Li2AgAsSeS3 (space group Cm) / HSE06 hybrid DFT / mean atomic volume 21.7 Å³/atom
Ta3Nb2C5 (tantalum niobium carbide) (space group Immm) / GGA-PBEsol / mean atomic volume 11.0 Å³/atom
Ti2WSi2 (space group P4/mbm) / PET-OMAD-S (machine-learned potential) / mean atomic volume 14.4 Å³/atom
ZrMoN (zirconium molybdenum nitride) (space group P4/nmm) / PET-OMAD-S (machine-learned potential) / mean atomic volume 13.1 Å³/atom
intermetallic Pd4Cu3Sn2 (space group C2/m) / HSE06 hybrid DFT / mean atomic volume 15.1 Å³/atom
RbKSc2As2O (space group I4mm) / r2SCAN meta-GGA / mean atomic volume 24.0 Å³/atom
HfSn2GeO8 (space group Cmmm) / MACE-MPA-0 (machine-learned potential) / mean atomic volume 11.9 Å³/atom
intermetallic Sr2Pd2Ga (space group C2/c) / MACE-MPA-0 (machine-learned potential) / mean atomic volume 24.8 Å³/atom